Q: What does r²SCAN+D3(BJ)-ATM give for InSb3STeSe4 in Cm?
A: The E_mix (ref. InSb₃STe₅ and InSb₃SSe₅, both Cm) is -2.423 meV atom⁻¹.

Q: What does HSE06+D3(BJ) give for InSb3STe3Se2 in Cm (remark: doubtful: it includes the strain energy of another functional's geometry)?
A: The E_mix (ref. InSb₃STe₅ and InSb₃SSe₅, both Cm) is -6.575 meV atom⁻¹.